Computed values

crystal & space group & system & functional & remark & net spin moment [μB per atom] & experiment \\
\hline
orthorhombic Mn2InGa2 & Cmmm, No. 65 & - & AM05 & not the ground state & 1.12 & - \\
cubic MgHfCoGa & F-43m, No. 216 & at the lattice parameters of MgHfRhGa & r2SCAN meta-GGA & - & 0.34 & - \\
hexagonal Mn2CSb & P63/mmc, No. 194 & at the lattice parameters of Nb2CSb & HSE06 hybrid DFT & - & 1.99 & - \\
triclinic CoRhIn2O8 & P-1, No. 2 & - & r2SCAN meta-GGA & - & 0.33 & - \\
tetragonal Ti2PdCu & P4/mmm, No. 123 & at the lattice parameters of Sc2PdCu & HSE06 hybrid DFT & - & 0.80 & - \\
orthorhombic CoIn4 & Ccce, No. 68 & at the lattice parameters of CoSn4 & r2SCAN meta-GGA & doubtful & 0.22 & - \\
MnTe & Cmc21 & -2.4% biaxial strain in the (100) plane & AM05+U & - & 0.00 & - \\
Heusler TiCo2Al & Fm-3m, No. 225 & - & AM05+SOC & - & 0.21 & saturation moment per atom = 0.175 μB (L2_1) \\
tetragonal TiAuAg2 & I4/mmm, No. 139 & at the lattice parameters of ScAuAg2 & optB88-vdW & - & 0.22 & - \\
trigonal NiRe2O8 & P-3m1, No. 164 & (0001) biaxial strain, ε = +2% & RS-DDH & - & 0.18 & - \\
MnGaSn & I4mm & - & mBEEF & - & 0.00 & - \\
tetragonal Cs2IrClBr5 & I4mm, No. 107 & - & PBEsol+SOC & doubtful & 0.03 & - \\
orthorhombic Gd2MnFe2 & Immm, No. 71 & - & PBEsol+SOC & - & 2.58 & - \\
spinel ZnV2O4 & - & - & r2SCAN meta-GGA & not the ground state & 0.57 & - \\
cubic Ba2HfMnO6 & Fm-3m, No. 225 & - & MN15-L & not the ground state & 0.30 & - \\
D019 WCo3 & P63/mmc & -3% biaxial strain in the (0001) plane & HSEsol & - & 0.61 & - \\